{"formula": "InGa3AsSb3", "sg": "P3m1", "case": "on the lattice of InGa3PSb3", "xc": "PET-MAD-S 1.6 (machine-learned potential)", "lowest zone-center optical phonon frequency (negative if imaginary) [cm-1]": 30.20}
{"formula": "CdSe", "sg": "R3m", "case": "-3% uniaxial strain along [1-100], other dimensions held", "xc": "DFT-PBEsol", "lowest zone-center optical phonon frequency (negative if imaginary) [cm-1]": 22.00}
{"formula": "Cu4Cs4Te3Se", "sg": "#8", "case": "under uniaxial strain of -1.5% in the [100] direction", "xc": "DFT-r2SCAN", "lowest zone-center optical phonon frequency (negative if imaginary) [cm-1]": 14.97, "direction-averaged optical dielectric constant": 4.237, "zero-frequency electronic refractive index (directional average)": 2.058}
{"formula": "SrGeSSe", "sg": "#123", "xc": "PET-OMat-S (machine-learned potential)", "lowest zone-center optical phonon frequency (negative if imaginary) [cm-1]": -185.4}
{"formula": "Al3Ir2Fe", "sg": "#123", "xc": "MACE-MPA-0 (machine-learned potential)", "lowest zone-center optical phonon frequency (negative if imaginary) [cm-1]": 90.12}
{"formula": "ZrTiGe2As2", "sg": "#99", "xc": "DFT-HSE06", "lowest zone-center optical phonon frequency (negative if imaginary) [cm-1]": 100.9}
{"formula": "SnSi3CGe3", "sg": "#25", "xc": "PET-MAD-S 1.6 (machine-learned potential)", "lowest zone-center optical phonon frequency (negative if imaginary) [cm-1]": 98.79}
{"formula": "LaBN2", "sg": "R-3m", "case": "-2.25% biaxial strain in the (10-10) plane", "xc": "DFT-r2SCAN", "lowest zone-center optical phonon frequency (negative if imaginary) [cm-1]": 208.7, "average lattice thermal conductivity at room temperature [W m⁻¹ K⁻¹]": 14.74, "lattice thermal conductivity perpendicular to the c axis at room temperature [W m⁻¹ K⁻¹]": 15.52, "κ_ph ∥ c at room temperature [W m⁻¹ K⁻¹]": 13.19, "orientation-averaged phonon thermal conductivity at room temperature for isotopically pure material [W m⁻¹ K⁻¹]": 14.80}